According to DFT (PBEsol), trigonal Al1 O3 Y1 in P3m1 (pressure: 10 GPa) has a mean electron effective mass of 0.39 m_e.
According to r2SCAN meta-GGA, trigonal Br1 Pb2 Sb1 in P3m1 (+1.5% biaxial strain parallel to (0001)) has a mean electron effective mass of 0.38 m_e.
According to DFT (PBE), monoclinic ordered MgSn0.5Ge0.5N2 in Pc (-1% biaxial strain parallel to (001)) has a mean electron effective mass of 0.21 m_e.
According to r2SCAN meta-GGA, monoclinic ordered Sn0.5Ge0.5O2 in C2/m (at the lattice parameters of SnSiO4) has a mean electron effective mass of 0.46 m_e.
According to DFT (PBE), tetragonal ordered PbZr0.5Ti0.5O3 in I4/m (+1.5% biaxial strain parallel to (001)) (remark: doubtful: the result may have an error that comes from the set-up or the analysis) has a mean electron effective mass of 0.79 m_e.
According to LDA (VWN), orthorhombic O4 Te1 Zr1 in Cmmm has a mean electron effective mass of 0.43 m_e.
According to r2SCAN meta-GGA, ZnIn2Te4 in I-4 (at 1.5 GPa) has a mean electron effective mass of 0.14 m_e.
At the DFT-LDA level, Mg2TiGeO6 in R3 (remark: doubtful: the differences between the cells may be largely numerical noise or rounding) shows a mean electron effective mass of 1.39 m_e.
According to r2SCAN meta-GGA, hexagonal gadolinium(III) oxide in P-3m1 (+1% biaxial strain parallel to (0001)) has a mean electron effective mass of 0.76 m_e.
According to DFT (PBEsol), tetragonal Os2Si3 (osmium sesquisilicide) in P-4c2 has a mean electron effective mass of 0.32 m_e.
According to PBE+D4, AlGaP2 in P3m1 (+2% biaxial strain in the (0001) plane, other dimensions held) has a mean electron effective mass of 0.14 m_e.
According to DFT (PBEsol), monoclinic ordered Sc0.25In0.5Ga0.25N in Cm (pressure: 5 GPa) has a mean electron effective mass of 0.15 m_e.
According to DFT (PBE), high-temperature clinoenstatite (magnesium metasilicate) (+0.5% biaxial strain parallel to (010)) has a mean electron effective mass of 0.41 m_e.
According to DFT (PBEsol), monoclinic Ge2 O6 Sn1 in C2 (-1% biaxial strain parallel to (010)) has a mean electron effective mass of 0.37 m_e.
According to WC, 3C-SiC in F-43m has a mean electron effective mass of 0.28 m_e. In the lab, it shows an electron mass of 0.32 m_e (3C, conductivity).
At the GLLB-SC level, trigonal ordered Hf0.5Zr0.5S2 in P-3m1 (under uniaxial strain of -2.4% in the [1-100] direction, other dimensions fixed) shows a mean electron effective mass of 0.57 m_e.
According to r2SCAN+SOC, K3VO4 in I-42m (remark: doubtful) has a mean electron effective mass of 0.90 m_e.
According to RPBE, trigonal In1 N2 Y1 in P3m1 has a mean electron effective mass of 0.13 m_e.
At the r2SCAN meta-GGA level, Y3Al4N7 in C2/m shows a mean electron effective mass of 0.39 m_e.
At the DFT (PBE) level, cubic N8 Si1 Ti5 in F-43m (-1% biaxial strain parallel to (001)) shows a mean electron effective mass of 0.25 m_e.
At the DFT (PBEsol) level, monoclinic ordered Zr0.25Ti0.75O2 in P2/m (remark: doubtful) shows a mean electron effective mass of 0.97 m_e.
At the PBE+D3(BJ) level, trigonal ordered GaSe0.75S0.25 in P3m1 (+2% biaxial strain parallel to (0001)) shows a mean electron effective mass of 0.11 m_e.
At the PBE+D3(BJ) level, rhombohedral As1 F1 K4 in R-3m shows a mean electron effective mass of 0.18 m_e.
At the r2SCAN+rVV10 level, orthorhombic ordered W0.75Mo0.25Se2 in Imm2 (-1% biaxial strain parallel to (001)) (remark: doubtful) shows a mean electron effective mass of 0.46 m_e.
According to DFT (PBE), monoclinic ordered W0.75Mo0.25SSe in Pm (under uniaxial strain of +1.5% in the [010] direction, other dimensions fixed) (remark: doubtful) has a mean electron effective mass of 0.68 m_e.
According to LDA+U, trigonal Ba1 Hf3 O9 Sr2 in P-3m1 has a mean electron effective mass of 0.45 m_e.
At the DFT (PBE) level, monoclinic Ge1 Hf5 N8 in Pm (remark: doubtful) shows a mean electron effective mass of 0.45 m_e.
According to DFT (PBE), vacancy-ordered double perovskite Rb2TeCl6 in Fm-3m (-2.4% biaxial strain in the (001) plane) has a mean electron effective mass of 0.64 m_e.
At the PBE+D3(BJ) level, demicheleite-(Br) (BiSBr) in Pnma (+3.6% uniaxial strain along [010], other dimensions held) shows a mean electron effective mass of 0.41 m_e.
At the GLLB-SC level, orthorhombic TlCl (thallous chloride) in Cmcm (-0.5% biaxial strain parallel to (100)) shows a mean electron effective mass of 0.34 m_e. When unstrained TlCl (Pm-3m) is measured, the electron mass is 0.56 m_e (polaron mass, low temperature, cyclotron resonance).
At the DFT (PBEsol) level, cubic mercury(II) fluoride (pressure: 2.5 GPa) shows a mean electron effective mass of 0.27 m_e.
At the GFN1-xTB (tight binding) level, anatase TiO2 in I41/amd (-1.2% biaxial strain in the (001) plane) (remark: doubtful) shows a mean electron effective mass of 1.01 m_e. Experiment gives unstrained TiO2 (anatase, I41/amd) an electron mass of 1 m_e (single crystal).